* LuLiSeS (P1): HISS cell volume per atom 20.8 Å³/atom
* TaHf$_2$Se$_3$Te$_3$ (Cm), neutral Te vacancy (V$_\text{Te}$) (next to 2 Hf and 1 Ta), supercell of 27 atoms: r²SCAN electronic density of states near the Fermi level (within about 0.4 eV) 0.446 states/eV per atom